DFT results

- trigonal C4PbSi3 (space group P3m1, no. 156), uniaxial ε_[11-20] = +1.5%, ε_⊥ = 0: r2SCAN0 calculated bandgap 1.85 eV
- trigonal Mg2O4Si (space group P-3m1, no. 164): HSE06+D3(BJ) calculated bandgap 6.59 eV; vs measured: Mg2O4Si (forsterite, Pnma): band gap = 8.7 eV (300 K, normal-incidence specular reflectance)
- rhombohedral Al2BaO6Sn (space group R32, no. 155), P = 6 GPa: HSE06@PBE calculated bandgap 1.64 eV
- rhombohedral CaF6Pd (space group R-3, no. 148), -3% biaxial strain in (0001), no Poisson relaxation: HSE06@PBE calculated bandgap 4.48 eV
- monoclinic Al6AsP2Sb3 (space group Cm, no. 8): rSCAN calculated bandgap 0.74 eV
- Li3AuO3 (space group P42/mnm): LDA+U calculated bandgap 1.71 eV
- tetragonal AlNbO4 (space group P-4m2, no. 115): HSE06 calculated bandgap 3.60 eV
- Ga3Al3NSb5 (space group Pmm2): LDA calculated bandgap 0.00 eV
- cubic Cl6K2Sn (space group Fm-3m, no. 225): HSE06 calculated bandgap 3.63 eV
- BaSrHf2O6 (space group P4/mmm): PBE calculated bandgap 3.57 eV
- monoclinic Hf2O8TiZr (space group P2, no. 3), +1.6% [001] uniaxial strain: GW (G0W0@PBE) calculated bandgap 4.80 eV
- TiGe (space group F-43m), on the lattice of SnGe: PBEsol calculated bandgap 0.32 eV
- orthorhombic HgPb2Te3 (space group Immm, no. 71): PBE calculated bandgap 0.00 eV
- orthorhombic BiO6Pb2Ta (space group Pmm2, no. 25): LAK calculated bandgap 1.72 eV
- FeSi-type OsSi: GW (G0W0@PBE) calculated bandgap 0.84 eV; vs measured: band gap = 0.34 eV (cubic)
- cubic BaO3Pb (space group Pm-3m, no. 221), fixed BaMoO3 cell: r²SCAN calculated bandgap 0.00 eV
- Bi2S3 (space group R-3m), -2% uniaxial strain along [11-20]: r2SCAN+D3(BJ) calculated bandgap 0.84 eV; vs measured: unstrained Bi2S3 (Pnma): band gap = 1.3 eV (298 K)
- BiSbTe3, sheet: HSE06@PBE calculated bandgap 1.18 eV
- tetragonal AsLiO6Zr2 (space group P4/mmm, no. 123): mBJ calculated bandgap 1.18 eV
- tetragonal MgO (space group P42/mnm, no. 136): GW (G0W0@PBE) calculated bandgap 5.88 eV; vs measured: MgO (NaCl type, Fm-3m): band gap = 8.0 eV
- zinc-blende CSi, +2% isotropic strain within the (111) plane: HSE06@PBE calculated bandgap 2.14 eV; vs measured: unstrained CSi (3C, F-43m): band gap = 2.2 eV (298 K)
- InGaPAs (space group P3m1), -1% uniaxial strain along [0001]: PBEsol (remark: doubtful: the gap is so narrow that the bands may be crossed or inverted) calculated bandgap 0.12 eV
- Sr2ZrSnO6 (space group P4/mmm): HSE06@PBE calculated bandgap 4.45 eV
- trigonal MoSSeTe2W (space group P3m1, no. 156), +1.6% [11-20] uniaxial strain: LDA calculated bandgap 0.43 eV